Calculated properties

formula, symmetry, case, functional, remark, result, experiment
PbFCl-type ZrOS, -, -, DFT-r2SCAN, -, shear modulus (Hill average) 93.60 GPa; Young's modulus (Hill average) 239.3 GPa; elastic constant C11 296.2 GPa; elastic constant C12 134.4 GPa; elastic constant C13 117.6 GPa, -
Ca-Mg-Ag compound CaMg2Ag4, No. 139, -, SevenNet-0 (machine-learned potential), -, shear modulus (Hill average) 17.22 GPa; Young's modulus (Hill average) 46.86 GPa; elastic constant C11 84.61 GPa; elastic constant C12 51.83 GPa; elastic constant C13 32.05 GPa; elastic constant C33 102.2 GPa, -
magnesium manganese zinc nitride MgMnZn2N, No. 123, -, MACE-MPA-0 (machine-learned potential), not the ground state, shear modulus (Hill average) 33.53 GPa; Young's modulus (Hill average) 88.72 GPa; elastic constant C11 125.5 GPa; elastic constant C12 36.44 GPa; elastic constant C13 66.54 GPa; elastic constant C33 196.4 GPa, -
scandium indium selenide ScInSe2, No. 166, constrained to the DyInSe2 lattice, SevenNet-0 (machine-learned potential), -, shear modulus (Hill average) 14.61 GPa; Young's modulus (Hill average) 37.66 GPa; elastic constant C11 51.24 GPa; elastic constant C12 15.46 GPa; elastic constant C13 19.09 GPa; elastic constant C33 58.17 GPa, -
FePS, P21/c, -, DFT-r2SCAN, -, shear modulus (Hill average) 150.6 GPa; Young's modulus (Hill average) 348.8 GPa; Poisson's ratio (Hill average) 0.158; longitudinal speed of sound in a polycrystal 8.563 km/s; transverse speed of sound in a polycrystal 5.456 km/s, -
Mg3BeSe2Te2, No. 25, -, DFT-PBEsol, -, shear modulus (Hill average) 16.02 GPa; Young's modulus (Hill average) 43.16 GPa; Poisson's ratio (Hill average) 0.347; longitudinal speed of sound in a polycrystal 4.221 km/s; transverse speed of sound in a polycrystal 2.045 km/s, -
W-Pd compound WPd4, No. 166, -, EAM (force field), -, shear modulus (Hill average) 38.86 GPa; Young's modulus (Hill average) 108.2 GPa; elastic constant C11 232.8 GPa; elastic constant C12 138.9 GPa; elastic constant C13 122.1 GPa; elastic constant C33 266.5 GPa, -
indium aluminum phosphide In2Al5P7, No. 160, -, PET-OMAD-S (machine-learned potential), -, shear modulus (Hill average) 37.04 GPa; Young's modulus (Hill average) 95.77 GPa; elastic constant C11 133.3 GPa; elastic constant C12 52.34 GPa; elastic constant C13 43.90 GPa; elastic constant C33 146.5 GPa, -
γ-AlTi, -, -, EAM (force field), -, shear modulus (Hill average) 22.52 GPa; Young's modulus (Hill average) 61.02 GPa; elastic constant C11 137.4 GPa; elastic constant C12 42.43 GPa; elastic constant C13 55.76 GPa; elastic constant C33 72.69 GPa, "AlTi (γ, P4/mmm): shear modulus = 70.1 GPa, Young's modulus = 170 GPa (298 K, approximate)"
Ti-Ga compound Ti5Ga6, No. 65, -, MACE-MPA-0 (machine-learned potential), -, shear modulus (Hill average) 59.43 GPa; Young's modulus (Hill average) 153.0 GPa; Poisson's ratio (Hill average) 0.287; longitudinal speed of sound in a polycrystal 5.630 km/s; transverse speed of sound in a polycrystal 3.076 km/s; elastic Debye temperature 407.0 K, -
ordered Mo0.5W0.5Si2, No. 129, -, MACE-MPA-0 (machine-learned potential), -, shear modulus (Hill average) 189.0 GPa; Young's modulus (Hill average) 461.8 GPa; elastic constant C11 518.4 GPa; elastic constant C12 188.5 GPa; elastic constant C13 127.5 GPa; elastic constant C33 566.6 GPa, -
non-modulated tetragonal GaNi2Fe, -, -, PET-OMat-S (machine-learned potential), -, shear modulus (Hill average) 57.55 GPa; Young's modulus (Hill average) 154.4 GPa; elastic constant C11 209.2 GPa; elastic constant C12 123.4 GPa; elastic constant C13 149.3 GPa; elastic constant C33 205.9 GPa, -
Ag-In-Bi compound AgInBi, No. 160, -, PET-OMAD-S (machine-learned potential), -, shear modulus (Hill average) 7.98 GPa; Young's modulus (Hill average) 22.96 GPa; elastic constant C11 71.69 GPa; elastic constant C12 49.53 GPa; elastic constant C13 58.60 GPa; elastic constant C33 84.76 GPa, -
In8P7Sb, P-4m2, on the lattice of In8As7Sb, DFT-PBEsol, -, shear modulus (Hill average) 28.07 GPa; Young's modulus (Hill average) 68.02 GPa; elastic constant C11 80.77 GPa; elastic constant C12 11.11 GPa; elastic constant C13 26.18 GPa; elastic constant C33 65.57 GPa, -
Sn, No. 194, -, GFN1-xTB (tight binding), -, shear modulus (Hill average) 18.81 GPa; Young's modulus (Hill average) 50.94 GPa; elastic constant C11 84.26 GPa; elastic constant C12 46.85 GPa; elastic constant C13 42.96 GPa; elastic constant C33 89.98 GPa, "Sn (β, I41/amd): shear modulus = 18.4 GPa (293 K), Young's modulus = 49.9 GPa (293 K)"
Mg-Lu-Cu compound MgLuCu2, No. 123, -, MACE-MPA-0 (machine-learned potential), -, shear modulus (Hill average) 36.22 GPa; Young's modulus (Hill average) 91.12 GPa; energy relative to the Fm-3m structure 40.03 meV/atom; Poisson's ratio (Hill average) 0.258; longitudinal speed of sound in a polycrystal 3.834 km/s; transverse speed of sound in a polycrystal 2.190 km/s, -
Au-Ni compound Au7Ni3, No. 12, -, MACE-MPA-0 (machine-learned potential), -, shear modulus (Hill average) 34.27 GPa; Young's modulus (Hill average) 95.13 GPa; Poisson's ratio (Hill average) 0.388; longitudinal speed of sound in a polycrystal 3.402 km/s; transverse speed of sound in a polycrystal 1.456 km/s; elastic Debye temperature 194.6 K, -
lead magnesium tin telluride PbMgSn2Te4, No. 65, -, DFT-r2SCAN, -, shear modulus (Hill average) 26.24 GPa; Young's modulus (Hill average) 65.88 GPa; Poisson's ratio (Hill average) 0.255; longitudinal speed of sound in a polycrystal 3.514 km/s; transverse speed of sound in a polycrystal 2.015 km/s; elastic Debye temperature 211.1 K, -
Ni-Ag-Cu compound Ni3Ag2Cu2, No. 12, constrained to the Pd3Ag2Cu2 lattice, EAM (force field), -, shear modulus (Hill average) 15.56 GPa; Young's modulus (Hill average) 44.03 GPa; Poisson's ratio (Hill average) 0.415; longitudinal speed of sound in a polycrystal 3.574 km/s; transverse speed of sound in a polycrystal 1.361 km/s; elastic Debye temperature 187.8 K, -
iron gallium germanide Fe8GaGe2, No. 71, -, PET-OMat-S (machine-learned potential), doubtful: it relaxed to a cell whose proportions differ from the given one's by over 8%, shear modulus (Hill average) 42.23 GPa; Young's modulus (Hill average) 113.3 GPa; Poisson's ratio (Hill average) 0.341; longitudinal speed of sound in a polycrystal 4.726 km/s; transverse speed of sound in a polycrystal 2.320 km/s; elastic Debye temperature 332.2 K, -
C4H7N3Se2, No. 14, -, rVV10, -, shear modulus (Hill average) 4.30 GPa; Young's modulus (Hill average) 11.37 GPa; Poisson's ratio (Hill average) 0.322, -
SnTeSe4, No. 12, -, PET-MAD-S 1.6+D3(BJ) (machine-learned potential), -, shear modulus (Hill average) 18.91 GPa; Young's modulus (Hill average) 47.08 GPa; Poisson's ratio (Hill average) 0.245, -
vanadium molybdenum chromium carbide VMoCr2C2, No. 6, -, SevenNet-l3i5 (machine-learned potential), -, shear modulus (Hill average) 70.23 GPa; Young's modulus (Hill average) 192.4 GPa; Poisson's ratio (Hill average) 0.370; longitudinal speed of sound in a polycrystal 6.996 km/s; transverse speed of sound in a polycrystal 3.178 km/s; elastic Debye temperature 480.5 K, -
C6H9BF3NO, No. 14, -, SevenNet-l3i5+D3(BJ) (machine-learned potential), -, shear modulus (Hill average) 6.65 GPa; Young's modulus (Hill average) 16.89 GPa; Poisson's ratio (Hill average) 0.271, -
MoPt2-type Pt2V, -, -, PET-OMat-S (machine-learned potential), -, shear modulus (Hill average) 108.1 GPa; Young's modulus (Hill average) 280.8 GPa; Poisson's ratio (Hill average) 0.299; longitudinal speed of sound in a polycrystal 4.765 km/s; transverse speed of sound in a polycrystal 2.551 km/s; elastic Debye temperature 346.3 K, -
Hf-Ir-Sn compound HfIrSn, No. 62, -, PET-OMat-S (machine-learned potential), -, shear modulus (Hill average) 37.26 GPa; Young's modulus (Hill average) 100.6 GPa; energy relative to the P-62m structure 178.3 meV/atom; Poisson's ratio (Hill average) 0.351; longitudinal speed of sound in a polycrystal 3.438 km/s; transverse speed of sound in a polycrystal 1.649 km/s, -
Al5InPAs5, No. 25, -, DFT-r2SCAN, -, shear modulus (Hill average) 43.03 GPa; Young's modulus (Hill average) 108.4 GPa; Poisson's ratio (Hill average) 0.260; Vickers hardness (empirical estimate) 6.498 GPa; longitudinal speed of sound in a polycrystal 5.838 km/s, -
Al2NiCo2IrMn2, No. 74, -, SevenNet-l3i5 (machine-learned potential), -, shear modulus (Hill average) 72.50 GPa; Young's modulus (Hill average) 192.8 GPa; Poisson's ratio (Hill average) 0.330; longitudinal speed of sound in a polycrystal 5.678 km/s; transverse speed of sound in a polycrystal 2.863 km/s; elastic Debye temperature 411.8 K, -
Ca2Ta2O7, Fd-3m, -, DFT-PBEsol, -, shear modulus (Hill average) 102.2 GPa; Young's modulus (Hill average) 251.7 GPa; elastic constant C11 275.4 GPa; elastic constant C12 96.94 GPa; elastic constant C44 111.8 GPa, -
Co-Ag compound CoAg6, No. 166, -, EAM (force field), -, shear modulus (Hill average) 36.26 GPa; Young's modulus (Hill average) 98.11 GPa; elastic constant C11 177.9 GPa; elastic constant C12 88.26 GPa; elastic constant C13 73.53 GPa; elastic constant C33 174.6 GPa, -
ordered Hg0.75Mg0.25Te, No. 160, -, DFT-r2SCAN, -, shear modulus (Hill average) 13.58 GPa; Young's modulus (Hill average) 36.54 GPa; elastic constant C11 62.35 GPa; elastic constant C12 30.97 GPa; elastic constant C13 25.75 GPa; elastic constant C33 64.04 GPa, -
Mn3Mg3Se2Te4, No. 156, -, DFT-PBEsol, -, shear modulus (Hill average) 11.36 GPa; Young's modulus (Hill average) 31.37 GPa; elastic constant C11 60.48 GPa; elastic constant C12 37.66 GPa; elastic constant C13 33.74 GPa; elastic constant C33 61.15 GPa, -